DFT results

At the HSE06 (relaxed in HSE06) level, interstitial H in amorphous In-Sn oxide (In:Sn = 9:1) (remark: a learned potential made the glass; not checked against measurements; the RPA puts such levels lower in energy) shows a standard deviation over samples of the transition level (+1/-1, between each charge's most stable site, counting only the hydride at -1) of 0.12 eV.